DFT results

TaC in P3m1, no. 156, point defect V(C)× (site 1 of 5), 30-atom simulation cell, C-rich chemical potentials
functional: LAK
remark: doubtful: it includes the strain energy of another functional's geometry
formation energy: 1.65 eV

Bi2Si3O9 in P6_3/m, no. 176, point defect Pb(Bi), site fraction 1/4
functional: PBEsol
remark: doubtful: the moment doesn't fit the electron count, so bands are partly filled on this k-mesh
net spin moment of the cell: 0.542 μB
largest spin moment on one atom: 0.103 μB

TaNb3Mo2 in P-3m1
functional: PBE
density of states within about 0.2 eV of the Fermi level: 0.811 states/eV per atom

(10-10) wurtzite AlP surface in P6_3mc, no. 186, 6.7 Å thick layer
functional: LDA
electron affinity: 4.11 eV

BaCa2Ta3O9 in P-3m1
functional: SevenNet-l3i5 (machine-learned potential)
highest zone-centre vibration of the computed cell: 678.6 cm⁻¹

NbHf2AlO8 in I-4, no. 82
functional: SevenNet-l3i5 (machine-learned potential)
formation energy: -3.10 eV per atom

(11-20) hexagonal-diamond Ge surface, H-passivated thin film, t = 8.1 Å
functional: PBE
surface energy relative to the bulk and H2 molecules: 0.309 J/m²

Al4PSb2As in Cm, no. 8
functional: PET-MAD-S 1.6 (machine-learned potential)
volume: 25.3 Å³ per atom

zinc-blende SiGe
functional: rSCAN
highest zone-centre vibration of the computed cell: 417.9 cm⁻¹
energy of mixing from Ge and Si in the Fd-3m structure: 23.40 meV/atom

Sc2YN3 in P4/mmm, no. 123
functional: MACE-MPA-0 (machine-learned potential)
bulk modulus: 188 GPa

Cs2HF in R-3m, no. 166
functional: PBEsol
lattice constant a: 4.300 Å
lattice constant c: 21.21 Å
density: 4.194 g/cm³
mean distance to the nearest neighbour: 3.024 Å
shortest distance between two atoms: 3.000 Å

MoWC2 in Pmm2, no. 25
functional: r2SCAN
density of states within about 0.4 eV of the Fermi level: 0.173 states/eV per atom

(0001) hcp Ag surface, 7.1 Å thick layer
functional: WC
remark: doubtful: the k-mesh, or the interpolation on it, may be too coarse
work function: 4.58 eV
measured: Ag (phase not stated): work function = 4.26 eV (polycrystal, not well substantiated, photoelectric)

CrRb2F6 in Fm-3m, no. 225
functional: PBE+U
largest spin moment on one atom: 2.058 μB

Al12MoNb2Ta in Pmmm, no. 47
functional: r2SCAN
density of states within about 0.4 eV of the Fermi level: 0.230 states/eV per atom

Sc2AsPO8 in I-4m2, no. 119
functional: rSCAN
remark: doubtful: it includes the strain energy of another functional's geometry
energy of mixing from ScPO4 and ScAsO4 in the I41/amd structure: 5.387 meV/atom

Bi2Sb2S3Te3 in C2/m, no. 12, 2D form, 2-layer
functional: revTPSS
ionization potential: 5.30 eV

Nb3ZrSi2C6 in P3m1, no. 156
functional: PET-OMat-S (machine-learned potential)
elastic constant C44: 24.25 GPa
Poisson's ratio (Hill average): 0.365

Pd2Se2TeS in P2_1, no. 4
functional: PET-OMAD-S (machine-learned potential)
volume: 22.8 Å³ per atom

Li6O2ClBr in P4/mmm, no. 123
functional: r2SCAN
lattice constant a: 3.902 Å
lattice constant c: 7.807 Å

Cu2YBaO5 in P4/mmm, no. 123
functional: PBE
lattice constant a: 3.892 Å
lattice constant c: 7.560 Å

Pb2SeSO6 in Pm, no. 6
functional: optB88-vdW
formation energy: -1.21 eV per atom

Ti2CO2 in I-4m2, no. 119, point defect As(C), site fraction 1/5
functional: LDA
remark: doubtful
net spin moment of the cell: 0.000 μB
largest spin moment on one atom: 0.000 μB

(010) TiHfS4 surface in Pc, no. 7, 6.2 Å thick layer
functional: r2SCAN
computed smallest direct gap: 1.547 eV